formula & symmetry & functional & result \\
\hline
Ir$_{4}$Sn$_{7}$Ge(221) surface & P$\bar{4}$3m, no. 215 & DFT (r2SCAN) & specific surface energy 0.92 J m⁻² \\
TlAlSe$_{3}$ & Cc, no. 9 & r2SCAN+rVV10 & bulk modulus B 29 GPa \\
YRe$_{2}$SiC & Cmcm, no. 63 & DFT (r2SCAN) & ρ$_{calc}$ 10.75 g cm⁻³; formation energy ΔE$_{cp}$ relative to the most competing phases -29 meV atom⁻¹; cohesive energy (E$_{coh}$) 6.84 eV per atom; DOS at E$_{F}$ 0.43 per eV per atom \\
Cs$_{7}$Ag$_{4}$ & C2/m, no. 12 & DFT-PBEsol & shear modulus G 2 GPa; modulus of elasticity 6 GPa \\